DFT results

formula	symmetry	theory	calculated bandgap energy [eV]
β-lithium aluminate	-	r²SCAN	5.83
K2CaZrSe4	C2/m	an optimally tuned hybrid with spin-orbit coupling	2.12
Cu3Hg2S2Cl3	C2/m	HSE06	1.91
AuI₂Cl	Cm, monoclinic	HSE06	1.61
ScSI	Pmmn, orthorhombic	HSE06+D3	2.47
LiMn₂SnSe₄ (lithium manganese tin selenide)	I4̄2m, tetragonal	PBE	0.00
ZnAlSbTe	Pmn2₁, orthorhombic	G0W0 with spin-orbit coupling	2.23
Cs₂RbMnCl₆ (cesium rubidium manganese chloride)	I4/m, tetragonal	r2SCAN+rVV10	0.73